{"formula": "Co2O3F", "sg": "Cmcm", "xc": "HSE06", "sizes of the largest moments within atomic spheres (Co) [μB]": 1.76, "sizes of the largest moments within atomic spheres (O) [μB]": 0.17}
{"formula": "KCuF5", "sg": "Imma", "xc": "HSE06", "sizes of the largest moments within atomic spheres (Cu) [μB]": 0.59}
{"formula": "Ni3Pd3Se8", "sg": "R-3m", "xc": "HSE06", "sizes of the largest moments within atomic spheres (Ni) [μB]": 1.33, "sizes of the largest moments within atomic spheres (Pd) [μB]": 0.22}
{"formula": "EuCoTeO6", "sg": "P-31c", "xc": "HSE06", "sizes of the largest moments within atomic spheres (Eu) [μB]": 5.91}
{"formula": "KNF5", "sg": "C2/m", "xc": "HSE06", "sizes of the largest moments within atomic spheres (F) [μB]": 0.49}
{"formula": "Mn3Ga2Br8", "sg": "C2/m", "xc": "HSE06", "sizes of the largest moments within atomic spheres (Mn) [μB]": 4.55}
{"formula": "SrCaNiWO6", "sg": "Pc", "xc": "HSE06", "sizes of the largest moments within atomic spheres (Ni) [μB]": 1.72}
{"formula": "ZnMnSiO5", "sg": "P-1", "xc": "HSE06", "sizes of the largest moments within atomic spheres (Mn) [μB]": 2.59}